First-principles data

Q: What does r2SCAN+rVV10 give for a van der Waals heterostructure of monolayer BN on polar monolayer In2Te3 (α-In2Se3 structure) (√3×√3 on 1×1 cells, rotated by 30°, the polar layer strained to fit, the polar layer's dipole towards BN, which lies on its fourfold side) (remark: not checked against measurements)?
A: The valence band maximum relative to the vacuum above (at 0.29 of the way from Γ to M in the supercell's folded zone) is -4.640 eV, the layer-projected weight of the valence band maximum (VBM) on layer 1 from the bottom is 100 %, the layer-projected weight of the valence band maximum (VBM) on layer 2 from the bottom is 0.00 %, the conduction band minimum relative to the vacuum above (at M in the supercell's folded zone) is -3.632 eV, the layer 1 character of the conduction-band minimum (bottom layer = 1) is 100 % and the layer 2 character of the conduction-band minimum (bottom layer = 1) is 0.00 %.

Task: estimate the r2SCAN+rVV10 result for a bilayer of H-WSTe (S-W-Te from the bottom) on WSe2 in AbA BcB stacking (bottom-up stacking notation, uppercase anions, strained into a commensurate 1×1 cell) (remark: not checked against measurements).
Answer: Γ-point valence band edge referenced to the upper vacuum level -3.796 eV, layer-projected weight of the valence band maximum (VBM) on layer 1 from the bottom 57 %, layer-projected weight of the valence band maximum (VBM) on layer 2 from the bottom 43 %, CBM energy at 0.56 of the distance from Γ to K, referenced to the top-surface vacuum level -3.048 eV, layer 1 character of the conduction-band minimum (bottom layer = 1) 3 % and layer 2 character of the conduction-band minimum (bottom layer = 1) 97 %

Q: What does DFT (LDA) give for a parallel bilayer of GaSe-type AlS on H-MoTe2 in AbA BccB stacking (bottom-up stacking notation, uppercase anions, strained into a commensurate 1×1 cell) (remark: not checked against measurements)?
A: The valence band edge referenced to the upper vacuum level is -5.121 eV and the CBM vs. vacuum (top surface) is -4.432 eV.

Q: What does optB86b-vdW give for a van der Waals heterostructure of monolayer ZrS2 on polar monolayer Ga2Se3 (α-In2Se3 structure) (1×1 on 1×1 supercell, polar layer strained to match, polarization pointing away from ZrS2, which sits on the sixfold-coordinated side) (remark: not checked against measurements)?
A: The valence band edge referenced to the upper vacuum level is -5.860 eV and the CBM vs. vacuum (top surface) is -5.491 eV.

Task: estimate the r2SCAN+rVV10 result for parallel-stacked bilayer PtSe2 (AbC AbC) (site letters run upward through the stack, cations lowercase and anions uppercase) (remark: not checked against measurements).
Answer: vacuum-aligned VBM (upper-side vacuum as zero, at 0.21 of the Γ-to-K path) -5.350 eV, layer-projected weight of the valence band maximum (VBM) on layer 1 from the bottom 50 %, layer-projected weight of the valence band maximum (VBM) on layer 2 from the bottom 50 %, EC − E_vac (vacuum above, CBM at k = Γ + 0.50(M − Γ)) -4.635 eV, layer 1 character of the conduction-band minimum (bottom layer = 1) 50 % and layer 2 character of the conduction-band minimum (bottom layer = 1) 50 %

Task: estimate the rev-vdW-DF2 with spin-orbit coupling result for a 3-layer stack of MoSi2N4 in AbBcBbA BcCaCcB AbBcBbA stacking (site letters run upward through the stack, cations lowercase and anions uppercase) (remark: not checked against measurements).
Answer: Γ-point valence band edge referenced to the upper vacuum level -5.558 eV, layer-projected weight of the valence band maximum (VBM) on layer 1 from the bottom 42 %, layer-projected weight of the valence band maximum (VBM) on layer 2 from the bottom 16 %, layer-projected weight of the valence band maximum (VBM) on layer 3 from the bottom 42 %, K-point conduction-band minimum (CBM) measured from the upper-surface vacuum level -3.972 eV and layer 1 character of the conduction-band minimum (bottom layer = 1) 0.00 %

Q: What does DFT (LDA) give for a 4-layer stack of BN in Ab Bc Cb Ac stacking (site letters run upward through the stack, cations lowercase and anions uppercase) (remark: not checked against measurements)?
A: The valence band edge referenced to the upper vacuum level is -6.136 eV and the CBM vs. vacuum (top surface) is -2.151 eV.

Task: estimate the optB86b-vdW result for 1L MoSSe (Se-Mo-S, Se side down) on 1L WSe2 in the AbA BcB configuration (bottom-up stacking notation, uppercase anions, strained into a commensurate 1×1 cell) (remark: not checked against measurements).
Answer: valence band edge referenced to the upper vacuum level -6.005 eV and CBM vs. vacuum (top surface) -4.707 eV

Task: estimate the DFT (LDA) result for a 5-layer-thick MoS2 film stacked AbA-BaB-AcA-CbC-BcB (site letters run upward through the stack, cations lowercase and anions uppercase) (remark: not checked against measurements).
Answer: valence band edge referenced to the upper vacuum level -5.482 eV and CBM vs. vacuum (top surface) -4.726 eV

Task: estimate the r2SCAN+rVV10 result for monolayer In2S3 in the α-In2Se3 structure (+1% in-plane biaxial strain, relaxed starting from a polar phase, metal coordination number 4 in the lower sublayer and 6 in the upper) (remark: not checked against measurements).
Answer: valence band maximum at 0.29 of the way from Γ to M relative to the upper vacuum level -7.449 eV and E_CBM(Γ) − E_vac (top side) -5.873 eV

Task: estimate the DFT (LDA) result for a 6-layer stack of InSe in AbbA BccB AbbA BccB AbbA BccB stacking (site letters run upward through the stack, cations lowercase and anions uppercase) (remark: not checked against measurements).
Answer: valence band edge referenced to the upper vacuum level -5.465 eV and CBM vs. vacuum (top surface) -4.932 eV

Task: estimate the optB86b-vdW result for 3L-MoSe2 with AbA/CaC/AbA stacking order (site letters run upward through the stack, cations lowercase and anions uppercase) (remark: not checked against measurements).
Answer: valence band edge referenced to the upper vacuum level -5.265 eV and CBM vs. vacuum (top surface) -4.221 eV

Q: What does r2SCAN+rVV10 give for an antiparallel bilayer of PtS2 on GaS in AbbA CbA stacking (sites lettered from the bottom, anions in capitals, strained to a common lattice) (remark: not checked against measurements)?
A: The vacuum-aligned VBM (upper-side vacuum as zero, at 0.23 of the Γ-to-K path) is -6.305 eV, the layer-projected weight of the valence band maximum (VBM) on layer 1 from the bottom is 48 %, the layer-projected weight of the valence band maximum (VBM) on layer 2 from the bottom is 52 %, the EC − E_vac (vacuum above, CBM at k = Γ + 0.46(M − Γ)) is -4.648 eV, the layer 1 character of the conduction-band minimum (bottom layer = 1) is 3 % and the layer 2 character of the conduction-band minimum (bottom layer = 1) is 97 %.

Q: What does optB86b-vdW give for a bilayer of α-In2Se3 (fourfold side down) on α-In2Se3 (fourfold side up) in AcBbA BcCaB stacking (under a vertical pressure of 8 GPa, sites lettered from the bottom, anions in capitals) (remark: not checked against measurements; a layer's own planes slip at some shifts, so it may keep its form only by symmetry; the stacking is a saddle in r2SCAN+rVV10 once the layers' own planes may shear)?
A: The valence band edge referenced to the upper vacuum level is -6.590 eV and the CBM vs. vacuum (top surface) is -6.026 eV.

Q: What does optB86b-vdW give for a bilayer heterojunction with a SnSe2 top layer and a polar CuInP2Se6 bottom layer (commensurate √3×√3/1×1 stack, 30° relative rotation, matching strain applied to the polar layer, its dipole moment directed away from SnSe2, which faces its copper-free side) (remark: not checked against measurements)?
A: The valence band edge referenced to the upper vacuum level is -6.114 eV and the CBM vs. vacuum (top surface) is -5.464 eV.

Task: estimate the PBEsol with spin-orbit coupling result for monolayer Ga2Se3 in the α-In2Se3 structure (relaxed from a polar start, fourfold metal below and sixfold above) (remark: not checked against measurements).
Answer: valence band maximum at 0.28 of the way from Γ to M relative to the upper vacuum level -6.002 eV and E_CBM(Γ) − E_vac (top side) -4.995 eV

Task: estimate the DFT (LDA) result for parallel-stacked bilayer SnS2 (AbC AbC) (site letters run upward through the stack, cations lowercase and anions uppercase) (remark: not checked against measurements).
Answer: valence band edge referenced to the upper vacuum level -6.824 eV and CBM vs. vacuum (top surface) -5.433 eV

Task: estimate the optB86b-vdW result for single-layer GaTe with a GaSe-type structure stacked on polar single-layer α-In2Se3 (1×1 on 1×1 cells, the polar layer strained to fit, the polar layer's dipole towards GaSe-type GaTe, which lies on its fourfold side) (remark: not checked against measurements).
Answer: valence band edge referenced to the upper vacuum level -5.201 eV and CBM vs. vacuum (top surface) -4.340 eV

Q: What does rev-vdW-DF2 with spin-orbit coupling give for the AbC BcA stacking configuration of the parallel PtSe2-on-HfSe2 bilayer (bottom-up stacking notation, uppercase anions, strained into a commensurate 1×1 cell) (remark: not checked against measurements)?
A: The Γ-point valence band edge referenced to the upper vacuum level is -5.479 eV, the layer-projected weight of the valence band maximum (VBM) on layer 1 from the bottom is 95 %, the layer-projected weight of the valence band maximum (VBM) on layer 2 from the bottom is 5 %, the conduction band minimum at M relative to the top vacuum level is -5.209 eV, the layer 1 character of the conduction-band minimum (bottom layer = 1) is 99 % and the layer 2 character of the conduction-band minimum (bottom layer = 1) is 1 %.

Q: What does rev-vdW-DF2 with spin-orbit coupling give for an antiparallel two-layer stack with the lower InSe layer on AbbA sites and the upper CdBr2 layer on CbA sites (bottom-up stacking notation, uppercase anions, strained into a commensurate 1×1 cell) (remark: not checked against measurements)?
A: The vacuum-aligned VBM (upper-side vacuum as zero, at 0.26 of the Γ-to-K path) is -6.042 eV, the layer-projected weight of the valence band maximum (VBM) on layer 1 from the bottom is 94 %, the layer-projected weight of the valence band maximum (VBM) on layer 2 from the bottom is 6 %, the E_CBM(Γ) − E_vac (top side) is -4.654 eV, the layer 1 character of the conduction-band minimum (bottom layer = 1) is 73 % and the layer 2 character of the conduction-band minimum (bottom layer = 1) is 27 %.

Task: estimate the HSE06 on r2SCAN+rVV10 geometries result for an AbA-BcB-CbC-stacked WSe2/MoSe2/WSe2 heterotrilayer (bottom layer first) (bottom-up stacking notation, uppercase anions, strained into a commensurate 1×1 cell) (remark: not checked against measurements).
Answer: Γ-point valence band edge referenced to the upper vacuum level -5.404 eV, layer-projected weight of the valence band maximum (VBM) on layer 1 from the bottom 21 %, layer-projected weight of the valence band maximum (VBM) on layer 2 from the bottom 51 %, layer-projected weight of the valence band maximum (VBM) on layer 3 from the bottom 28 %, K-point conduction-band minimum (CBM) measured from the upper-surface vacuum level -3.793 eV and layer 1 character of the conduction-band minimum (bottom layer = 1) 0.00 %

Q: What does DFT-r2SCAN give for a single GeSe sheet adopting the SnS crystal structure (under -1% biaxial strain, relaxed from a polar initial structure) (remark: not checked against measurements)?
A: The valence band edge referenced to the upper vacuum level is -5.022 eV and the CBM vs. vacuum (top surface) is -3.380 eV.

Task: estimate the r2SCAN+rVV10 result for an antiparallel bilayer of PtS2 in AbC AcB stacking (under a vertical pressure of 2 GPa, sites lettered from the bottom, anions in capitals) (remark: not checked against measurements).
Answer: vacuum-aligned VBM (upper-side vacuum as zero, at 0.23 of the Γ-to-K path) -5.944 eV, layer-projected weight of the valence band maximum (VBM) on layer 1 from the bottom 55 %, layer-projected weight of the valence band maximum (VBM) on layer 2 from the bottom 45 %, EC − E_vac (vacuum above, CBM at k = Γ + 0.50(M − Γ)) -4.737 eV, layer 1 character of the conduction-band minimum (bottom layer = 1) 41 % and layer 2 character of the conduction-band minimum (bottom layer = 1) 59 %

Task: estimate the optB86b-vdW result for a 3-layer stack of H-MoTe2 in AbA CaC AcA stacking (site letters run upward through the stack, cations lowercase and anions uppercase) (remark: not checked against measurements).
Answer: valence band edge referenced to the upper vacuum level -4.960 eV and CBM vs. vacuum (top surface) -4.072 eV

Q: What does HSE06 on r2SCAN+rVV10 geometries give for a single SnTe sheet adopting the SnS crystal structure (zigzag strain: +4%, armchair axis: fixed, ions relaxed, initial structure: polar) (remark: not checked against measurements; another form is lower than the polar one)?
A: The vacuum-aligned VBM (upper-side vacuum as zero, at 0.80 of the Γ-to-Y path) is -4.699 eV and the conduction band minimum relative to the vacuum above (at 0.80 of the way from Γ to X) is -3.464 eV.

Q: What does optB86b-vdW give for a Janus H-MoSTe monolayer (S-Mo-Te, Te facing up) on a single WSe2 layer in AbA BaB registry (bottom-up stacking notation, uppercase anions, strained into a commensurate 1×1 cell) (remark: not checked against measurements)?
A: The valence band edge referenced to the upper vacuum level is -3.852 eV and the CBM vs. vacuum (top surface) is -3.473 eV.

Q: What does r2SCAN+rVV10 give for a 5-layer stack of WS2 in AbA CaC BcB CaC AbA stacking (sites lettered from the bottom, anions in capitals) (remark: not checked against measurements)?
A: The Γ-point valence band edge referenced to the upper vacuum level is -5.385 eV, the layer-projected weight of the valence band maximum (VBM) on layer 1 from the bottom is 8 %, the layer-projected weight of the valence band maximum (VBM) on layer 2 from the bottom is 26 %, the layer-projected weight of the valence band maximum (VBM) on layer 3 from the bottom is 31 %, the layer-projected weight of the valence band maximum (VBM) on layer 4 from the bottom is 26 % and the layer-projected weight of the valence band maximum (VBM) on layer 5 from the bottom is 8 %.

Task: estimate the rev-vdW-DF2 with spin-orbit coupling result for a 3-layer stack of GaS in AbbA BaaB AbbA stacking (sites lettered from the bottom, anions in capitals) (remark: not checked against measurements).
Answer: vacuum-aligned VBM (upper-side vacuum as zero, at 0.13 of the Γ-to-K path) -6.007 eV, layer-projected weight of the valence band maximum (VBM) on layer 1 from the bottom 24 %, layer-projected weight of the valence band maximum (VBM) on layer 2 from the bottom 51 %, layer-projected weight of the valence band maximum (VBM) on layer 3 from the bottom 24 %, E_CBM(Γ) − E_vac (top side) -4.143 eV and layer 1 character of the conduction-band minimum (bottom layer = 1) 30 %

Q: What does rev-vdW-DF2 give for a parallel bilayer of GaSe-type AlTe on InSe in AbbA BccB stacking (bottom-up stacking notation, uppercase anions, strained into a commensurate 1×1 cell) (remark: not checked against measurements)?
A: The valence band edge referenced to the upper vacuum level is -5.403 eV and the CBM vs. vacuum (top surface) is -4.430 eV.

Task: estimate the DFT (LDA) result for an SnS-type monolayer of SnS (at +1% biaxial strain, relaxed from a polar start) (remark: not checked against measurements).
Answer: valence band edge referenced to the upper vacuum level -4.667 eV and CBM vs. vacuum (top surface) -3.420 eV

Q: What does DFT (LDA) give for an AbC AcB-stacked antiparallel heterobilayer of SnSe2 on HfSe2 (bottom-up stacking notation, uppercase anions, strained into a commensurate 1×1 cell) (remark: not checked against measurements)?
A: The valence band edge referenced to the upper vacuum level is -5.665 eV and the CBM vs. vacuum (top surface) is -5.368 eV.

Task: estimate the optB86b-vdW result for an antiparallel bilayer of ZrSe2 in AbC AcB stacking (at +2% biaxial strain, sites lettered from the bottom, anions in capitals) (remark: not checked against measurements).
Answer: valence band edge referenced to the upper vacuum level -5.801 eV and CBM vs. vacuum (top surface) -5.244 eV